crystal & space group & method & remark & FeCoPt6–FeCoNi6 mixing energy (Fm-3m endmembers as reference) [meV per atom] \\
\hline
FeCoNi5Pt & Immm, no. 71 & rVV10 & doubtful: it includes the strain energy of another functional's geometry & -3.365 \\
FeCoNi2Pt4 & I4/mmm & EAM (force field) & doubtful: the cell and its end members may not have kept one structure & -81.05 \\
FeCoNi3Pt3 & C2/m, no. 12 & r2SCAN meta-GGA & doubtful: the cell and its end members may not have kept one structure & -40.40 \\